Calculated properties

| Formula | Space group | System | Functional | Remark | Result |
|---|---|---|---|---|---|
| silicon carbide (SiC) | P6_3mc, #186 | Si vacancy at the C core of the basal 90° Shockley partial, 4H polytype, Burgers vector 1/3⟨1-100⟩, line along ⟨11-20⟩, glide plane (0001), core structure: glide set, with the double-period reconstruction, one defect per 12.3 Å of line | r2SCAN meta-GGA | this method missed its lab check in Si; a neighbour fills the vacancy at the core or in the bulk | defect–dislocation binding energy at midgap E_F, q = 0 at the core and q = +1 in the bulk, positive for attraction 2.79 eV; binding energy to the dislocation in charge state +2 (positive = attractive) 2.38 eV; binding energy to the dislocation in charge state +1 (positive = attractive) 2.47 eV; binding energy to the dislocation in charge state 0 (positive = attractive) 3.22 eV; binding energy to the dislocation in charge state -1 (positive = attractive) 2.75 eV; binding energy to the dislocation in charge state -2 (positive = attractive) 2.63 eV |
| silicon (Si) | Fd-3m, #227 | C interstitial at the 90° Shockley partial dislocation, Burgers vector 1/6⟨112⟩, line along ⟨110⟩, glide plane (111), core structure: glide set, with the double-period reconstruction, one defect per 15.4 Å of line | r2SCAN meta-GGA | this method missed its lab check | binding energy to the dislocation in charge state 0 (positive = attractive) 1.86 eV; binding energy to the dislocation in charge state +1 (positive = attractive) 1.77 eV |